formula & symmetry & system & method & remark & surface energy per unit area [J/m^2] \\
\hline
BaCaHgBi2 & Cmc21 & (110) surface, 9.4 Å film & vdW-DF-cx & doubtful: it includes the strain energy of another functional's geometry & 0.71 \\
RuIn$_{3}$ & P4$_{2}$/mnm & (100) surface, thickness t = 17.5 Å & r2SCAN+D3(BJ)+SOC & doubtful: it includes the strain energy of another functional's geometry & 1.74 \\
ScZr2Ni2 & P4/mbm & (100) surface, 10.9 Å film & MS0 & doubtful: it includes the strain energy of another functional's geometry & 1.70 \\
AgBi2O3F & P21/m & (010) surface, 5.3 Å film & hybrid DFT (HSE06) & - & 0.36 \\